DFT results

- alpha-Al2O3 (space group R-3c), Hg on Al's site, net spin 1 μB at charge +2 and 2 μB at charge +1: DD-r2SCAN (remark: such values missed their lab check) vertical emission energy for radiative capture of an electron by the defect in charge state +2 7.84 eV, vertical optical transition energy for electron ionization at q = +1 10.09 eV, vertical emission energy for radiative hole capture at charge state +1 0.06 eV, vertical optical ionization energy, hole to the valence band, initial charge state +2 2.31 eV
- the reaction MoF5* → MoF4* + F* on Mo(110) precovered with 14.3 Al per nm², 1.12 nm² cell: harmonic transition-state theory on r2SCAN+rVV10//rev-vdW-DF2 (remark: the same calculation in rev-vdW-DF2 missed its lab check on clean surfaces' barriers; an adsorbed state may be short-lived; it may split as it lands; may be too fast, as any rise to the separated fragments isn't counted) log₁₀ of the forward rate constant k_f (s⁻¹) at 200 °C 12.2, log₁₀ of the forward rate constant k_f (s⁻¹) at 300 °C 12.3, log₁₀ of the forward rate constant k_f (s⁻¹) at 400 °C 12.4